First-principles data

* SeTe₅Y₆ [C2/m]: HSE calculated band gap with spin-orbit coupling 0.00 eV
* Hf₂NZr [Cmmm]: r²SCAN interband ε2 (0.5 eV) 41, interband ε2 (0.75 eV) 24, interband ε2 (1 eV) 19, interband ε2 (1.25 eV) 23, interband ε2 (1.5 eV) 26, interband ε2 (2 eV) 22
* F₄NiRa [Cmc2₁]: HSE sizes of the largest moments within atomic spheres (Ni) 1.73 μB
* C₉H₁₁AlO₂S [P-1]: r2SCAN+rVV10 hole mass (at 23° from a) 4.8 m_e, hole mass (at 22° from [011]) 12 m_e, hole mass (at 18° from the normal to the ac plane) 21 m_e
* F₁₂NiRb₂Rh₃ [R-3m]: r2SCAN+U energy of formation -2.15 eV/atom
* Fr2AgCuF6 [I4/mmm]: r²SCAN quadrupole coupling size (Cu) 1.24 MHz, highest NQR line (Cu) 0.622 MHz
* Cs₅F₁₂Np₂ [C2/m]: r²SCAN nearest neighbours (Np–F) 2.28 Å, nearest neighbours (Cs–F) 2.78 Å
* CsO₁₂Sb₃Zn₄ [R3]: r²SCAN electron density of states mass 0.28 m_e, effective density of conduction states at 300 K 3.7e+18 per cm³, distance to the next conduction band 2.85 eV, hole mass 6.4 m_e, hole density of states mass 16 m_e, effective density of valence states at 300 K 1.7e+21 per cm³
* Sc3MgIr2 [P4/mmm]: r²SCAN mean Bader basin volume (Sc) 11.8 Å³, mean Bader basin volume (Mg) 28.3 Å³, mean Bader basin volume (Ir) 26.3 Å³
* Cs₃Pu₂Se₆Th [C2/m]: r2SCAN+rVV10 sizes of spin moments (with spin-orbit coupling, Pu) 4.94 μB, net spin moment (with spin-orbit coupling) 10.70 μB per formula unit
* La3NiRh [C2/m]: r²SCAN resistivity times mean free path along worst axis 26.1 ×10⁻¹⁶ Ω m²
* Cr₂Ga₄Sc [I4/mmm]: r²SCAN electrons per atom (filled shells, Ga 4p) 2.3, band centre from the Fermi level (filled shells, Ga 4p) -3.91 eV